1. Ni2InTe (space group Pbcm): GGA-PBEsol Debye temperature derived from elastic moduli 299.3 K
2. BaSrTiNbO6 (space group F-43m), scandium atom occupying a strontium lattice site (Sc_Sr), site fraction 1/4: GGA-PBEsol (remark: doubtful: the k-mesh, or the interpolation on it, may be too coarse) near-Fermi-level density of states (DOS, window half-width ≈ 0.4 eV) 0.263 states/eV per atom
3. Mo3SeS3Te2 (space group Cm): r²SCAN+rVV10 (remark: doubtful) me* 0.64 m_0
4. NiCu5(0 1 0) surface (space group Amm2), 6.3 Å thin film: r²SCAN+rVV10 work function Φ 4.51 eV